Calculated properties

zinc-blende LiBr; the relaxation of a second structure type (r2SCAN); change in DFT band gap on transformation to the rock-salt structure: 0.22 eV; relative volume change on going to the rocksalt phase: -17.7 %
lithium chloride LiCl in P63mc; the relaxation of a second structure type (r2SCAN); change in DFT band gap on transformation to the rock-salt structure: 0.61 eV; relative volume change on going to the rocksalt phase: -18.3 %